Q: What does optB88-vdW//rev-vdW-DF2 give for the reaction Al(C2H5)2Br* → Al(C2H5)Br* + C2H5* on Al-terminated D023-ZrAl3(110) (remark: this method puts whole depositions too far uphill)?
A: The energy change of the surface reaction, each species adsorbed on its own is -0.08 eV.

Task: estimate the rev-vdW-DF2 result for the elementary step AlHCl* → AlH* + Cl* on the Al/Cu-terminated θ-CuAl<sub>2</sub>(101) surface (remark: this method puts whole depositions too far uphill).
Answer: energy change of the surface reaction, each species adsorbed on its own 0.12 eV